First-principles data

formula; space group; system; method; remark; result
Ag1 K1 Se4 Ta1 Tl1; I222; -; DFT (PBEsol); -; "relative permittivity ε_r (electronic contribution, averaged over directions) 7.973; long-wavelength refractive index n_∞ averaged over polarisation directions 2.824"
Rb2KTcO4; I-4; at 7.5 GPa; HLE16; doubtful; "relative permittivity ε_r (electronic contribution, averaged over directions) 2.927; long-wavelength refractive index n_∞ averaged over polarisation directions 1.711"
Au1 Cs5 O2 Se1; P4/mmm; -; r2SCAN+D4; -; "relative permittivity ε_r (electronic contribution, averaged over directions) 3.387; long-wavelength refractive index n_∞ averaged over polarisation directions 1.840"
Al2 As4 Sr3; C2/c; -; r2SCAN meta-GGA; -; "relative permittivity ε_r (electronic contribution, averaged over directions) 7.981; long-wavelength refractive index n_∞ averaged over polarisation directions 2.825"
O4 Pb1 Zr1; Cmmm; -; DFT (PBEsol); doubtful; "relative permittivity ε_r (electronic contribution, averaged over directions) 5.964; long-wavelength refractive index n_∞ averaged over polarisation directions 2.442"
AgZn2AlS2O2; Fmm2; -; r2SCAN+D4; doubtful; "relative permittivity ε_r (electronic contribution, averaged over directions) 5.178; long-wavelength refractive index n_∞ averaged over polarisation directions 2.276"
Na2GeClBr3; Immm; -; DFT (PBEsol); doubtful; "relative permittivity ε_r (electronic contribution, averaged over directions) 5.621; long-wavelength refractive index n_∞ averaged over polarisation directions 2.371"
As2 F2 O6 Ti1; P-3m1; -; GAM; -; "relative permittivity ε_r (electronic contribution, averaged over directions) 3.584; long-wavelength refractive index n_∞ averaged over polarisation directions 1.893; birefringence (n_e − n_o) -0.326"
Bi1 Si1 Te3; R-3; -; r2SCAN+D3(BJ)-ATM; doubtful; "relative permittivity ε_r (electronic contribution, averaged over directions) 12.85; long-wavelength refractive index n_∞ averaged over polarisation directions 3.584"
Cs1 Li2 O4 Rb1 Zn2; C222; -; DFT (PBEsol); -; "relative permittivity ε_r (electronic contribution, averaged over directions) 3.774; long-wavelength refractive index n_∞ averaged over polarisation directions 1.943"
In1 Na5 O4; C2/m; -; r2SCAN+D3(BJ)-ATM; -; "relative permittivity ε_r (electronic contribution, averaged over directions) 3.192; long-wavelength refractive index n_∞ averaged over polarisation directions 1.787"
As2 H3 K3 Na3 Sb1; R3; -; SOGGA; doubtful; "relative permittivity ε_r (electronic contribution, averaged over directions) 5.911; long-wavelength refractive index n_∞ averaged over polarisation directions 2.431"
Cs2 I6 K1 La1; Fm-3m; -; r2SCAN meta-GGA; -; "relative permittivity ε_r (electronic contribution, averaged over directions) 2.968; long-wavelength refractive index n_∞ averaged over polarisation directions 1.723; birefringence (n_e − n_o) 0.000"
Be1 Te4 Zn3; P-43m; -; r2SCAN+D3(BJ)-ATM; -; "relative permittivity ε_r (electronic contribution, averaged over directions) 7.583; long-wavelength refractive index n_∞ averaged over polarisation directions 2.754; birefringence (n_e − n_o) 0.000"
ScAsS2; P1; -; DFT (PBEsol); doubtful; "relative permittivity ε_r (electronic contribution, averaged over directions) 9.235; long-wavelength refractive index n_∞ averaged over polarisation directions 3.039"
Ba3 Mg1 O4; P63/mmc; -; AK13; -; "relative permittivity ε_r (electronic contribution, averaged over directions) 3.944; long-wavelength refractive index n_∞ averaged over polarisation directions 1.986; birefringence (n_e − n_o) 0.031"
K2CdThTe2S2; P2/m; -; r2SCAN meta-GGA; -; "relative permittivity ε_r (electronic contribution, averaged over directions) 5.276; long-wavelength refractive index n_∞ averaged over polarisation directions 2.297"
CaMgSi2N4; I-4; -; PBEsol+U; -; "relative permittivity ε_r (electronic contribution, averaged over directions) 4.862; long-wavelength refractive index n_∞ averaged over polarisation directions 2.205; birefringence (n_e − n_o) 0.036"
RbKAgP; P21/m; -; DFT (PBEsol); doubtful; "relative permittivity ε_r (electronic contribution, averaged over directions) 6.661; long-wavelength refractive index n_∞ averaged over polarisation directions 2.581"
K3 Na1 O10 S4; Pm; -; DFT (PBEsol); -; "relative permittivity ε_r (electronic contribution, averaged over directions) 2.553; long-wavelength refractive index n_∞ averaged over polarisation directions 1.598"
BaSr2Bi2; P-3m1; on the lattice of BaSr2Sb2; DFT (PBEsol); doubtful; "relative permittivity ε_r (electronic contribution, averaged over directions) 11.51; long-wavelength refractive index n_∞ averaged over polarisation directions 3.392"
YMoN3; Cmcm; -; DFT (PBEsol); doubtful; "relative permittivity ε_r (electronic contribution, averaged over directions) 9.791; directionally averaged lattice thermal conductivity κ_L at 300 K 14.58 W/(m K); average κ_L at 300 K (isotopically pure) 14.82 W/(m K); long-wavelength refractive index n_∞ averaged over polarisation directions 3.129"
Cd1 Te2 Zn1; Pmn21; -; PBEsol+U; doubtful: the k-mesh, or the interpolation on it, may be too coarse; relative permittivity ε_r (electronic contribution, averaged over directions) 8.867
Cd2 Mg2 S1 Te3; Cm; -; r2SCAN meta-GGA; -; "relative permittivity ε_r (electronic contribution, averaged over directions) 5.835; long-wavelength refractive index n_∞ averaged over polarisation directions 2.416"
Ag1 Al2 Br8 Cu1; C2; -; DFT (PBEsol); doubtful: it relaxed to a cell whose proportions differ from the given one's by over 8%; "relative permittivity ε_r (electronic contribution, averaged over directions) 3.502; long-wavelength refractive index n_∞ averaged over polarisation directions 1.871"
MgCdTe2; Pmn21; -; DFT (PBEsol); -; "relative permittivity ε_r (electronic contribution, averaged over directions) 6.863; long-wavelength refractive index n_∞ averaged over polarisation directions 2.620"
Bi1 F6 Sb1; Amm2; -; EV93; -; "relative permittivity ε_r (electronic contribution, averaged over directions) 3.367; long-wavelength refractive index n_∞ averaged over polarisation directions 1.835"
FrInO2; I-42d; -; DFT-LDA; -; "relative permittivity ε_r (electronic contribution, averaged over directions) 4.153; long-wavelength refractive index n_∞ averaged over polarisation directions 2.038; birefringence (n_e − n_o) -0.037"
AgPN2; I-42d; -; r2SCAN meta-GGA; -; "relative permittivity ε_r (electronic contribution, averaged over directions) 5.516; long-wavelength refractive index n_∞ averaged over polarisation directions 2.349; birefringence (n_e − n_o) -0.056"
K1 La1 Rb1 S3 Te1 Y1; Pm; -; DFT (PBEsol); -; "relative permittivity ε_r (electronic contribution, averaged over directions) 5.414; long-wavelength refractive index n_∞ averaged over polarisation directions 2.327"
Bi1 In2 Pt4 Sb1 Ti4; I-4; uniaxially strained by +4.5% along [110]; r2SCAN meta-GGA; doubtful; "relative permittivity ε_r (electronic contribution, averaged over directions) 20.97; long-wavelength refractive index n_∞ averaged over polarisation directions 4.579"
As1 Ge1 Na1; P3m1; -; DFT (PBEsol); doubtful; "relative permittivity ε_r (electronic contribution, averaged over directions) 12.85; long-wavelength refractive index n_∞ averaged over polarisation directions 3.584"